Simulation summary

| crystal | system | theory | remark | result |
|---|---|---|---|---|
| single Mo adatom at an A step (with a square microfacet) of Pt(111) | - | DFT-PBEsol | the same calculation in r2SCAN+rVV10 missed its lab check on barriers; the adatom is metastable, as it's lower once it enters or rearranges the surface; it may sink or react before it hops; a lower route may have been missed; functionals disagree on its spin | descent saddle-point energy for the exchange mechanism, relative to the upper-edge adsorption site 0.143 eV |
| (110)-oriented Si slab with one Si-H bond per top atom, to which 0.8 HF per nm² is then added | recoil ejection of H from the surface, one trajectory with 4.007 eV imparted along the outward normal to H lying 1.14 Å below the uppermost atom and held to the surface by 1 H-Si bond, 1.25 nm² surface cell at 0 K | r²SCAN molecular dynamics | - | magnetisation integrated within the H's atomic spheres at t = 1.98 fs 0.00 μ_B; magnetisation integrated within the H's atomic spheres at t = 4.24 fs 0.00 μ_B; magnetisation integrated within the H's atomic spheres at t = 7.33 fs 0.23 μ_B; magnetisation integrated within the H's atomic spheres at t = 12.41 fs 0.34 μ_B; magnetisation integrated within the H's atomic spheres at t = 20.51 fs 0.37 μ_B; magnetisation integrated within the H's atomic spheres at t = 31.01 fs 0.38 μ_B |
| In-Ga-Zn oxide (amorphous, 1:2:1 metal atomic ratio) | O atom (bonded to 1 In and 2 Ga; 2.45 Å from the defect) at an O vacancy (charge 0; the missing O was bonded to 1 In and 2 Ga; nearest metals Ga at 1.6 Å, In at 1.9 Å, Ga at 2.4 Å, Zn at 2.8 Å and In at 3.6 Å) | DFT-r2SCAN | such values missed their lab check; a learned potential made the glass | electric quadrupole coupling constant C_Q of the O-17 nucleus 6.46 MHz; quadrupole asymmetry parameter η 0.49 |
| ferroelectric orthorhombic HfO₂ | Zr_Hf–V_O, charge +1, spin 1/2, on the O site with 3 Hf at a mean 2.10 Å, about C1 symmetry, nucleus: O with 4 Hf at 2.09 to 2.34 Å, 4.46 Å from the atom with the most spin | DD-PBE0 on HSE06 geometries | the electron may be partly the host's own; the sign means little, as η is near 1 | quadrupolar coupling constant χ of oxygen-17 0.96 MHz |
| SH/H-terminated Ge(100)-(2×1) (one of each per dimer, all SH on the same side of the dimer row) | band of the Ge-S stretch of SH bonded to Ge (2 modes per cell) at the reacting site before the step S-H* + MoO2Cl2 → S-MoO2Cl* + HCl, 1.3 nm² surface cell | r²SCAN+rVV10 | - | position of the band's lowest-lying mode in the harmonic approximation 376 cm⁻¹; highest harmonic frequency in the band 381 cm⁻¹ |
| a-In₂O₃ | O atom (bonded to 3 In; 2.65 Å from the defect) at an O vacancy with one H 2.5 Å away (charge -1; as H on metal; the missing O was bonded to 3 In; the metals nearest to the vacant site are In at 1.7 Å, In at 2.0 Å, In at 2.5 Å, In at 3.3 Å and In at 4.0 Å) | LAK on r²SCAN geometries | such values missed their lab check; a learned potential made the glass; it may ionize in a larger cell; metals trap two of the electrons, and in HSE06 such forms are almost never as stable as charge +1 | electric quadrupole coupling constant C_Q of the O-17 nucleus 4.87 MHz |
| reaction chd* → cyclo[CH2CHCHCHCHCH]* + H* on Ru(0001) precovered with 11.8 H per nm² | 1.02 nm² cell, chd: 1,3-cyclohexadiene | harmonic transition-state theory on optB88-vdW//rev-vdW-DF2 | the same calculation in rev-vdW-DF2 missed its lab check on clean surfaces' barriers; may be too fast, as any rise to the separated fragments isn't counted | 200 °C forward rate constant, log10(k/s⁻¹) 10.1; 300 °C forward rate constant, log10(k/s⁻¹) 10.6; 400 °C forward rate constant, log10(k/s⁻¹) 11.0 |
| α-cristobalite SiO₂(101) with a single-silanol density of 4.9 nm⁻² | reaction Ge-O-H* + GaMe3 → Ge-O-GaMe2* + CH4 (next cycle's ligand exchange; following O-H* + GeCl4 → O-GeCl3* + HCl and then O-GeCl3* + H2O → O-GeCl2(OH)* + HCl and then O-GeCl2(OH)* + H2O → O-GeCl(OH)2* + HCl and then O-GeCl(OH)2* + H2O → O-Ge(OH)3* + HCl; the grafted Ge is bonded to one O of the surface), cell area 1.63 nm² | rev-vdW-DF2//r²SCAN+rVV10 | r2SCAN+rVV10 missed its lab check on barriers | activation energy E_a measured from the adsorbed state 0.67 eV; relative energy of the TS (separated reactants = 0) -0.01 eV; reverse barrier from the adsorbed products 1.45 eV; maximum rise in energy from any state to a later one on the full reaction and desorption profile 0.67 eV |